Computed values

At the HSE06 level, the indium-vacancy pair (In_Hf–V_O) in monoclinic hafnium oxide (charge 0, spin 1/2, on the O site with 3 Hf at a mean 2.08 Å, about C1 symmetry, nucleus: Hf with 6 O at 2.03 to 2.16 Å, 3.86 Å from the atom with the most spin) (remark: this charge is never the stable one; the isotropic part lacks core polarization) shows an isotropic hyperfine coupling constant of ¹⁷⁷Hf of 59.4 MHz and a ¹⁷⁷Hf dipolar HFC A_dip (A∥ = A_iso + 2A_dip) of 5.99 MHz.